Simulation summary

At the r2SCAN meta-GGA level, the (11-20) face of InNbS2 (P-6m2) (4.9 Å thick layer) shows an average nearest-neighbor distance of 2.528 Å, an extent of the slab's atomic coordinates along the surface normal of 3.687 Å and a closest atom–atom distance of 2.352 Å.
According to DD-r2SCANH, Zn_Si (site 2 of 2) in two-layer pseudowollastonite (CaSiO3) (1-in-6 replacement) has a calculated gap between the highest occupied and lowest unoccupied levels of 5.448 eV, a total spin magnetic moment of the cell of 2 μB and a highest spin magnetic moment among all atomic sites of 0.846 μB.
According to HSE06+D3(BJ), Al4Se3S3 (Cm) has an electron effective mass of 0.49 m_e.
At the MACE-MPA-0 (machine-learned potential) level, CoRhHfSc (F-43m) shows a lowest optical-branch frequency at the BZ center (negative for an imaginary mode) of 126.9 cm^-1.
According to SevenNet-l3i5 (machine-learned potential), Mo_Sb (site 2 of 2) in La8Sb5Te (I-4) (1-in-10 replacement) has an energy of substitution of 4.29 eV.
At the r2SCAN+rVV10 level, the (110) face of Al4Ni3Ru (P4/mmm) (8.3 Å thick layer) shows a WF of 4.90 eV.
According to PET-OMat-S (machine-learned potential), Ta_Sr in Cu2SrO3 (Cmmm) (1-in-6 replacement) has an energy of substitution of 0.87 eV.
At the PET-OMat-S (machine-learned potential) level, Mg_Hf in 1T-HfS2 (1-in-9 replacement) (remark: doubtful: it includes the strain energy of another functional's geometry) shows an energy of substitution of 3.99 eV.
According to r2SCAN meta-GGA, V2Co2O7 (C2/m) has a calculated band gap Eg of 0.68 eV.
According to r2SCAN+D3(BJ), ZrTeSe4 (C2/m) has a calculated maximum bandgap in the neighbourhood of the Fermi energy of 0.722 eV and a calculated gap between the highest occupied and lowest unoccupied levels of 0.722 eV.
According to HSE03, As_Se (site 4 of 6) in Zn2Cd3MgSe6 (Cm) (1-in-18 replacement) has a calculated maximum bandgap in the neighbourhood of the Fermi energy of 0.980 eV, a total spin magnetic moment of the cell of 1 μB and a highest spin magnetic moment among all atomic sites of 0.254 μB.
According to GGA-PBEsol, a (10-10)-oriented film of Be3N2 (approx. thickness 7 Å, Mg instead of the outermost Be) has a CBM depth below vacuum of 2.28 eV.
At the HSE06 hybrid DFT level, Mo_Bi in kusachiite (CuBi2O4) (1-in-8 replacement) (remark: not the ground state; doubtful: it includes the strain energy of another functional's geometry) shows an energy of substitution of 0.57 eV.
At the HSE06 hybrid DFT level, Bi_Te (site 3 of 5) in TlGe3SbTe5 (Cm) (1-in-15 replacement) (remark: doubtful: it includes the strain energy of another functional's geometry) shows an energy of substitution of 1.13 eV.
At the r2SCAN meta-GGA level, Al6Ga2N7P (P3m1) shows a unit cell dimension a of 3.195 Å and a c-axis length of 20.91 Å.
At the r2SCAN meta-GGA level, AgLaSb2 (P4/nmm) (remark: doubtful) shows a density of states within about 0.2 eV of the Fermi energy of 0.201 states/eV per atom.
At the PET-OMAD-S (machine-learned potential) level, Ba_Sr in AlZn7Sr2 (C222) (1-in-6 replacement) shows an energy of substitution of 0.28 eV.
At the GGA-PBEsol level, Mo_Ti in ZnCrTi2 (P4/mmm) (1-in-16 replacement) shows an energy of substitution of 0.31 eV.
At the r2SCAN meta-GGA level, the (100) surface of BaCo2B2 (I4/mmm) (12.6 Å film) shows an average nearest-neighbor distance of 2.177 Å, an extent of the slab's atomic coordinates along the surface normal of 11.41 Å and a closest atom–atom distance of 1.876 Å.
According to r2SCAN meta-GGA, Pt3Hf2CdMg (Pm) has a cell volume per atom of 18.8 Å^3/atom.
At the PET-OMat-S (machine-learned potential) level, the (101) face of Co2CaAs2 (I4/mmm) (7.4 Å thick layer) shows a γ_surf of 0.86 J/m^2.
At the GGA-PBEsol level, NiCo5S8 (I-4m2) shows a density of states within about 0.4 eV of the Fermi energy of 0.585 states/eV per atom.
At the B1WC level, PtIBrCl (C2) (remark: doubtful: it includes the strain energy of another functional's geometry) shows an excess enthalpy over a mechanical mixture of C2/c PtI2Br and C2/c PtBrCl2 of 0.199 meV per atom.
According to optB86b-vdW, the (001) surface of RhAsP (P21/c) (11.0 Å film) (remark: doubtful: it includes the strain energy of another functional's geometry) has a γ_surf of 1.46 J/m^2.
At the GGA-PBEsol level, Ni substituting for Fe in TaVFe4 (F-43m) (1 in 16) (remark: doubtful) shows a density of states within about 0.4 eV of the Fermi energy of 1.343 states/eV per atom, a DOS spin polarization near EF of -2.81 %, a total spin magnetic moment of the cell of 11.86 μB and a highest spin magnetic moment among all atomic sites of 1.178 μB.
According to GGA-PBEsol, the (11-20) face of Zn4CdS2Se3 (R3m) (7.9 Å thick layer) has a γ_surf of 0.40 J/m^2.
At the r2SCAN meta-GGA level, a (001) film of RuInO4 (about 8 Å thick (on the ordered crystal's own axes), with S for the outermost O) shows a WF of 5.96 eV.
According to r2SCAN+SOC, the (110) face of RhCaN (P4/mmm) (7.5 Å thick layer) has a γ_surf of 0.85 J/m^2.
At the PET-OMat-S (machine-learned potential) level, InY5Se4 (I4/m) shows a lowest optical-branch frequency at the BZ center (negative for an imaginary mode) of 69.28 cm^-1.
At the GGA-PBEsol level, Al8Cu2IrRu (C222) shows a density of states within about 0.4 eV of the Fermi energy of 0.384 states/eV per atom.
According to DFT-LDA, RhIr3Y2 (R-3m) has a density of states within about 0.4 eV of the Fermi energy of 0.705 states/eV per atom.
According to r2SCAN meta-GGA, Zn_Ru⁰ (next to 6 Ru, 6 Ti and 2 Zn) in ZnRu6Ti5 (Immm) (relative to the pure elements, supercell of 24 atoms) has an E_form of 0.86 eV.